r2SCAN+rVV10 gives tetragonal SrAl2Te4 (I422) (remark: without LO-TO splitting) a top zone-centre optical mode of 354 1/cm.

r2SCAN+rVV10 predicts that monoclinic potassium lead chloride (KPb2Cl5) (P21/c) (remark: without LO-TO splitting) has a top zone-centre optical mode of 221 1/cm.

DFT-r2SCAN gives tetragonal YBi2O4Br (P4/mmm) (remark: without LO-TO splitting) a top zone-centre optical mode of 543 1/cm.

DFT-r2SCAN predicts that triclinic PZT 75/25 (Pb4Zr3TiO12) (P1) (remark: without LO-TO splitting) has a top zone-centre optical mode of 800 1/cm.